Simulation summary

When initially bare rutile SnO2(110), after adsorbing 2.3 HBr per nm² (1.29 nm² cell) is calculated with r2SCAN+rVV10 (remark: from a provisional projection; sensitive to the slab's thickness), the mean ICOHP for Br-Sn pairs where the added Br binds to 1 Sn is -4.63 eV and the average Br–Sn ICOBI of added Br atoms coordinated to 1 Sn is 0.69.